Calculated properties

[DFT (PBEsol)] ZrNbSi2 (Pmmm): heat of formation = -0.50 eV per atom
[PET-MAD-S 1.6 (machine-learned potential)] MgCd3S2Se2 (P3m1): heat of formation = -0.99 eV per atom
[r2SCAN+rVV10] RbKAl2Br8 (Cmmm): heat of formation = -1.59 eV per atom
[PET-OMat-S (machine-learned potential)] TlScTe2 (P4/mmm): heat of formation = -0.43 eV per atom
[PBE+U] Au2Hf2MnF14 (C2/m): heat of formation = -3.03 eV per atom
[DFT (r2SCAN)] AuCuSnBi (P3m1): heat of formation = -0.01 eV per atom
[DFT (PBEsol)] CoPd3SiGe3 (Pm): heat of formation = -0.49 eV per atom
[PET-OMAD-S (machine-learned potential)] Sn2SbAuS5 (P3m1): heat of formation = -0.22 eV per atom
[rev-vdW-DF2] TaSi7C4Ge4 (P3m1): heat of formation = 0.17 eV per atom
[PBE+D3] Sn5C3 (P-43m): heat of formation = 0.96 eV per atom
[SevenNet-0 (machine-learned potential)] Sr2ZrRuO6 (I4/m): heat of formation = -2.53 eV per atom
[DFT (PBEsol)] Co3Al (Immm) (remark: doubtful: it includes the strain energy of another functional's geometry): heat of formation = -0.18 eV per atom
[RPBE] Mg4AlNbO8 (I-4) (remark: doubtful: it includes the strain energy of another functional's geometry): heat of formation = -2.53 eV per atom
[PET-OMat-S (machine-learned potential)] HfZr2VTe8 (P3m1) (remark: doubtful: it includes the strain energy of another functional's geometry): heat of formation = -0.71 eV per atom
[PBE+D3] Cd3Sn3SSe5 (P3m1): heat of formation = -0.41 eV per atom
[DFT (PBEsol)] FeInO3 (R32) (remark: not the ground state): heat of formation = -1.32 eV per atom
[PET-OMat-S (machine-learned potential)] HfZrTa2Si4 (Pm): heat of formation = -0.66 eV per atom
[revPBE+D3] RbKBrI (P4/mmm): heat of formation = -1.93 eV per atom
[DFT (PBE)] Cd3SSeTe (P3m1): heat of formation = -0.54 eV per atom
[DFT (r2SCAN)] ordered GaSe0.75S0.25 (R3m) (remark: doubtful: it includes the strain energy of another functional's geometry): heat of formation = -0.70 eV per atom
[DFT (r2SCAN)] AuBiO2 (P4mm) (remark: doubtful: it includes the strain energy of another functional's geometry): heat of formation = -0.35 eV per atom
[DFT (PBE)] Ni3Ge2 (P-6m2) (remark: doubtful: it includes the strain energy of another functional's geometry): heat of formation = -0.21 eV per atom
[PET-MAD-S 1.6 (machine-learned potential)] ordered PbGe0.75Sn0.25 (R3m): heat of formation = 0.20 eV per atom
[DFT-LDA] RuPd (P4/mmm) (remark: doubtful: it includes the strain energy of another functional's geometry): heat of formation = 0.28 eV per atom